Computed values

Within DFT (r2SCAN), chromium at the Σ17 (530)[001] symmetric tilt boundary of bcc Mo (solute concentration at the boundary of 1 atom/0.87 nm²) (remark: not checked against measurements) is found to have a free-surface segregation energy, ΔE_seg^FS, relative to substitutional solute in bulk Mo, for the lowest-energy site on either fracture surface (negative = segregation favored) of -0.88 eV. Within DFT (r2SCAN), Sb at the coincidence interface of Mo(110) with bcc Ta(110) (one solute atom per 0.63 nm², matched at 9:8 surface cells, rotated by 19.5°, Ta strained by 1.1% and 1.1%) (remark: not checked against measurements; an idealized interface, with no sites tried inside the Ta; an atom of the conductor has entered the other material) is found to have a free-surface segregation energy E_seg (substitutional site in bulk Mo → Ta fracture surface, negative if bound) of -3.78 eV. Sb segregant at the coincidence interface between Mo(110) and β-Si3N4(0001) (interfacial solute density of one atom per 1.05 nm², 15:2 surface cells in coincidence at 19.5°, Si3N4 side strained by 3.6% and 1.5%) was studied in DFT (r2SCAN) (remark: not checked against measurements; an idealized interface, with no sites tried inside the Si3N4; the fracture surfaces are metastable), where its free-surface segregation energy in molybdenum, solute on the Mo fracture surface, referenced to a bulk substitutional site (negative if bound) equals -2.84 eV.